| Compound | Symmetry | Method | Remark | E$_{mix}$ (ref. Bi$_2$Te$_3$ and Sb$_2$Te$_3$, both R3m) [meV/atom] |
|---|---|---|---|---|
| Bi$_3$SbTe$_6$ | Cm | HSE06+D3(BJ) | doubtful: it includes the strain energy of another functional's geometry | 1.026 |